First-principles data

| compound | system | functional | Wiberg bond order from Ba to the ligand's phosphoryl O | Ba–H₂O Wiberg bond order (highest value) |
|---|---|---|---|---|
| [Ba(H2PO4)(H2O)8]⁺(aq) | tricapped trigonal prismatic, singlet, ligand bound by 1 phosphoryl O, protonated at phosphoryl O ×2; ligand, in any protonation state: phosphate | ωB97M-V/SMD//B3LYP-D4 with no outer waters | 0.05 | 0.04 |